Calculated properties

- (101̄0)-oriented GdNiAl surface (P6̄2m, hexagonal), 5.9 Å thick: PBEsol+SOC calculated band gap 0.00 eV